Computed values

Task: estimate the HSEsol result for InGa₂As₃ (Imm2).
Answer: calculated smallest direct gap 0.832 eV

Experiment gives unstrained ZnTe (F-43m) an electronic permittivity of 7.28 (300 K).
Task: estimate the PBE result for hexagonal ZnTe (P6₃mc) ((0001) in-plane biaxial strain of +1%) (remark: doubtful).
Answer: mean electronic relative permittivity 8.831

Task: estimate the PBEsol result for NiSn (Pnma) (uniaxial [001] strain of -0.75%).
Answer: lattice constant a 5.912 Å, lattice constant b 3.804 Å, lattice constant c 5.742 Å, density 9.123 g/cm³, mean distance to the nearest neighbour 2.526 Å and shortest distance from Sn to its first shell of neighbours 2.526 Å

Q: What does LDA give for TiWO₅ (I4mm) (remark: doubtful)?
A: The mean electronic relative permittivity is 5.548 and the long-wavelength refractive index (mean over directions) is 2.355.

Q: What does r2SCAN give for KMnSO₄ (Pnma)?
A: The magnetic moment is 0.00 μB/atom.

Task: estimate the PBEsol result for V₂Al₅ (P4/mbm) ((001) in-plane biaxial strain of -0.5%).
Answer: density of states within about 0.4 eV of the Fermi level 0.583 states/eV per atom, energy relative to the unstrained cell 0.628 meV/atom and mean in-plane stress, positive in tension -1.487 GPa

Q: What does vdW-DF-cx give for an isolated sheet of ReSTe?
A: The density of states within about 0.2 eV of the Fermi level is 0.797 states/eV per atom and the mean in-plane Young's modulus of the sheet is 90.57 N/m.

Task: estimate the PBE+D3(BJ) result for BiI (F-43m).
Answer: density of states at the Fermi level 1.218 states/eV per atom, mean Fermi velocity 3.505 10⁵ m/s and energy relative to the C2/m (form 1) structure 928.9 meV/atom